DFT results

1. cubic K₂ZrTaO₆ (Fm3̄m), V(K)⁰ center, 30-atom host supercell, chemical potentials taken from the elemental phases: HSE06 (remark: doubtful: it includes the strain energy of another functional's geometry) energy of formation 5.49 eV
2. tetragonal ZrTaIr₆ (P4/mmm): r2SCAN a 5.557 Å, lattice constant c 3.919 Å
3. monoclinic LiInP₂O₇ (P2₁), Mg(Li) center, substitution level 1/6: optB88-vdW (remark: doubtful: it includes the strain energy of another functional's geometry) substitution energy 0.92 eV
4. rhombohedral MgCdSTe(112̄0) surface (R3m), 8.6 Å thin film: PBEsol surface formation energy 0.30 J/m²